Computed values

Formula; Case; Theory; Remark; Result
anatase cell of 8 TiO2 units with scandium replacing 1 of the titanium atoms and 1 H in the interstices; lowest-energy ordering found, stress-free Cm structure, ideal anatase setting with a ≤ b, clamped single-domain response at 0 K; LDA; the same calculation in r2SCAN+rVV10 missed its lab check; "differential permittivity along a averaged over fields from −1 to +1 MV/cm 48.9; polarization change ΔP along a under 1 MV/cm applied in the dielectrically stiffer sense 4.15 μC cm⁻²; stored energy density at 1 MV/cm along a (stiffer field polarity) 2.04 J/cm³; a-axis polarisation induced by a field of 1 MV/cm in the more polarisable sense 4.33 μC cm⁻²; a-axis stored energy density U at 1 MV/cm for the softer polarity 2.17 J/cm³"
rutile-type TiO2–SnO2 superlattice with (001) interfaces; 3 and 3 cation planes in turn, stress-free, space group Amm2, the ideal rutile cell's axes a ≤ b, single domain at 0 K and fixed strain; LDA; "the same calculation in r2SCAN+rVV10 missed its lab check; the cell is polar, so this may be a frozen ferroelectric's response; undoped rutile TiO2 comes out much too soft"; "ε_r (E ⊥ layers, between ±1 MV/cm) 24.5; out-of-plane ΔP at E = 1 MV/cm 2.08 μC cm⁻²; dielectric energy density under a field of 1 MV/cm applied normal to the layers 1.04 J/cm³"
BaTiO3 with the perovskite structure; (001) film at +3% biaxial strain, space group Amm2, pseudocubic axes a ≤ b, single domain at 0 K and fixed strain; PBEsol; "the same calculation in r2SCAN+rVV10 missed its lab check; the cell is polar, so this may be a frozen ferroelectric's response"; "out-of-plane ε_r between E = −1 and +1 MV/cm 72.9; induced OOP polarization at a bias field of 1 MV/cm 6.37 μC cm⁻²; electrostatic energy density stored at 1 MV/cm along the film normal 3.11 J/cm³"
rutile TiO2; (100) film strained 50% of the way to the lattice of RhO2, space group Pnnm, the ideal rutile cell's axes, single domain at 0 K and fixed strain; LDA; "the same calculation in r2SCAN+rVV10 missed its lab check; functionals disagree on whether it's polar; undoped rutile TiO2 comes out much too soft"; "out-of-plane ε_r between E = −1 and +1 MV/cm 244; induced OOP polarization at a bias field of 1 MV/cm 21.55 μC cm⁻²; electrostatic energy density stored at 1 MV/cm along the film normal 9.06 J/cm³"
LaAlO3 with the perovskite structure; stress-free, space group Imma, pseudocubic axes a ≤ b ≤ c, single domain at 0 K and fixed strain; PBEsol; not checked against measurements; "large-signal permittivity along b over ±1 MV/cm 27.0; P_ind along b at 1 MV/cm 2.31 μC cm⁻²; ESD at 1 MV/cm along b 1.15 J/cm³"
perovskite LaScO3; (111) film at 0% biaxial strain, space group Pnma, pseudocubic axes a ≤ b ≤ c, single domain at 0 K and fixed strain; PBEsol; "not checked against measurements; functionals give different space groups"; "out-of-plane ε_r between E = −1 and +1 MV/cm 31.4; induced OOP polarization at a bias field of 1 MV/cm 2.69 μC cm⁻²; electrostatic energy density stored at 1 MV/cm along the film normal 1.35 J/cm³"
anatase TiO2 with 2 Al for Ti and 1 Mo for Ti in 16 formula units; lowest arrangement found, stress-free, space group P-4m2, the ideal anatase cell's axes a ≤ b, single domain at 0 K and fixed strain; PBEsol; the same calculation in r2SCAN+rVV10 missed its lab check; "large-signal permittivity along b over ±1 MV/cm 47.1; P_ind along b at 1 MV/cm 4.08 μC cm⁻²; ESD at 1 MV/cm along b 2.04 J/cm³"